Calculated properties

ordered K0.4Li0.6Br in C2/m, no. 12, neutral bromine vacancy defect (VBr) (site 3 of 3), 30-atom cell, from the pure elements
functional: SevenNet-l3i5 (machine-learned potential)
defect formation energy: 2.42 eV

Pt3Ag2 in P-3m1, no. 164
functional: GGA-PBEsol
energy of formation: -0.01 eV/atom